Computed values

hybrid DFT (HSE06) predicts that Ta<sub>3</sub>Nb<sub>2</sub>C<sub>5</sub> [#71] (+2.25% biaxial (010) strain at constant perpendicular cell length) has a calculated band gap of 0.00 eV.
AM05 gives LiZn<sub>2</sub>ScO<sub>4</sub> [#40] a calculated band gap of 2.64 eV.
DFT-LDA predicts that ZnAl<sub>3</sub>AsSe<sub>4</sub> [#1] has a calculated band gap of 2.09 eV.
hybrid DFT (HSE06) gives NiAs-type titanium monoselenide (3 GPa) a calculated band gap of 0.00 eV.
DFT (r2SCAN) gives Cs<sub>2</sub>PdHgBr<sub>6</sub> [#139] (uniaxially strained by -3% along [100]) a calculated band gap of 1.07 eV.
DFT-LDA gives Ge7Si [P-4m2] (+2% uniaxial strain along [100], other dimensions held) a calculated band gap of 0.00 eV.
PBEsol+SOC gives Mo<sub>3</sub>InO<sub>9</sub> [#183] (uniaxially strained by +2.4% along [0001]) a calculated band gap of 0.00 eV.
SOGGA predicts that InGeSb [#160] has a calculated band gap of 0.00 eV.
DFT (PBEsol) gives Fe<sub>3</sub>Pd<sub>5</sub> [#123] (uniaxially strained by -1.6% along [100]) a calculated band gap of 0.00 eV.
DFT (PBEsol) predicts that Fe<sub>6</sub>SiGe [#123] (spin-paired calculation) has a calculated band gap of 0.00 eV.
evGW0@r2SCAN gives MgGaF<sub>5</sub> [#15] (-2.4% biaxial strain parallel to (100)) a calculated band gap of 10.78 eV.
DFT (r2SCAN) predicts that FeGa2Al6 [P-62m] has a calculated band gap of 0.00 eV.